| Compound | Space group | Case | Functional | Remark | Result |
|---|---|---|---|---|---|
| ZnBe2Se3 | Cc | Se on Zn's site | HSE06 | - | (2+/1+) thermodynamic transition level above the valence band edge 0.18 eV; (2+/1+) thermodynamic transition level below the conduction band edge 3.35 eV; (1+/0) thermodynamic transition level above the valence band edge 0.74 eV; (1+/0) thermodynamic transition level below the conduction band edge 2.79 eV; (0/1-) thermodynamic transition level above the valence band edge 2.07 eV; (0/1-) thermodynamic transition level below the conduction band edge 1.46 eV |
| C18H18Br2N2 | P21/c | N vacancy | r²SCAN+rVV10 with HSE06 band edges | Its formation energy is below zero at every Fermi level, so either the crystal takes up this defect in bulk, or a competing phase that would limit it isn't listed | (1+/0) thermodynamic transition level above the valence band edge 1.01 eV; (1+/0) thermodynamic transition level below the conduction band edge 3.14 eV; (0/1-) thermodynamic transition level above the valence band edge 4.06 eV; (0/1-) thermodynamic transition level below the conduction band edge 0.10 eV |
| ordered CdTe0.25Se0.75 | Pmm2, orthorhombic | Te-on-Cd antisite defect, at (0, 0, 0), Wyckoff 1a | HSE06 | - | (2+/1+) thermodynamic transition level above the valence band edge 0.33 eV; (2+/1+) thermodynamic transition level below the conduction band edge 0.95 eV; (1+/0) thermodynamic transition level above the valence band edge 0.60 eV; (1+/0) thermodynamic transition level below the conduction band edge 0.68 eV |
| Gd2S3-type yttrium oxide | Pnma, orthorhombic | Mg-for-Y substitution, crystallographic site 4c, frac. coords. [0.18, 0.25, 0.2] | HSE06 | - | (1+/1-) thermodynamic transition level above the valence band edge 0.74 eV; (1+/1-) thermodynamic transition level below the conduction band edge 3.54 eV |